hafnon (hafnium silicate), phosphorus substitutional on silicon, total magnetic moment 0 μB for q = +1 and 1 μB for q = 0 by r2SCAN (remark: one charge is never the lowest (negative U); such energies were too low in their lab check) → vertical photoionization energy for electron emission from charge state 0 3.28 eV, Eem for hole capture at q = 0 (vertical, if radiative) 2.71 eV
zinc blende GaN with Be on 2.08% of the cation sites and O on 2.08% of the anion sites, stress-free, one quasi-random Ga47BeN47O cell by LDA (remark: not checked against measurements) → cell length a 4.447 Å
protolytic cleavage of a ligand from MoCl4 by HN(CH3)2 yielding Mo(N(CH3)2)Cl3 and HCl in the gas phase by ωB97M-V//ωB97X-D3(BJ) → Eckart tunneling coefficient of the highest-lying transition state at 100 °C 1, Eckart tunneling coefficient of the highest-lying transition state at 200 °C 1, Eckart tunneling coefficient of the highest-lying transition state at 300 °C 1, Eckart tunneling coefficient of the highest-lying transition state at 400 °C 1
cubic zinc-blende AlN with 25% of the cations substituted by Ca and 25% by Zr, fully relaxed, single Al24Ca12Zr12N48 SQS by r2SCAN+rVV10 (remark: not checked against measurements) → cell length a 4.729 Å
amorphous InGaZnO4, O atom (neighbours Ga at 1.89 Å (which has 5 O), In at 2.04 Å (4 O), In at 2.25 Å (6 O); 4.06 Å from the defect) at an O vacancy holding one H (charge 0; as H on metal; the missing O was bonded to 1 In and 3 Zn; nearest metals Zn at 1.7 Å, Zn at 1.9 Å, Zn at 2.6 Å, In at 2.7 Å and Ga at 3.2 Å) by LAK on r2SCAN geometries (remark: not checked against measurements; a learned potential made the glass; this form is never the stable one in HSE06) → isotropic hyperfine interaction constant of the ¹⁷O nucleus -54.9 MHz, smallest-magnitude ¹⁷O A-tensor principal component -32.4 MHz, ¹⁷O hyperfine tensor eigenvalue of second-largest magnitude -33.6 MHz, principal ¹⁷O hyperfine coupling constant of largest magnitude -98.9 MHz
short-circuited Al(111)/wurtzite AlN(0001)/Al(111) capacitor, thickness 10 cation planes, fcc-Al strained in plane to the ferroelectric, atomically sharp interfaces, monodomain, plane index increasing along P by r2SCAN+rVV10 (remark: not checked against measurements; an electrode reconstructed) → Fermi-level density of states of cation layer 7 3.8e-05 per eV per cation, Fermi-level density of states of cation layer 8 0.00033 per eV per cation, Fermi-level density of states of cation layer 9 0.0042 per eV per cation, Fermi-level density of states of cation layer 10 0.032 per eV per cation
intermediate in the aqueous cleavage of the Si-Si bond of Si(OH)2F-SiH3 (a cluster model of silicon) by water, 3 further explicit waters, in pure water, associative path; at this point: adduct by B3LYP-D4/C-PCM → Si–Si distance to the leaving group 2.355 Å
AlMe2Cl adsorbed on amorphous SiO2 with 4.1 F per nm², coverage 0.69 per nm², reacted: split into AlCH3Cl (on O) and CH3 (on Si), 1 Al-C bond opened by ωB97M-V//r2SCAN+rVV10 (remark: not checked against measurements; one small patch, and a learned potential made the glass; counts from the monomer, though the vapour can be largely dimers; the surface is metastable, as it has a lower form; other products may be lower) → adsorption energy of the reacted state relative to the gas-phase molecule (negative if exothermic) -2.08 eV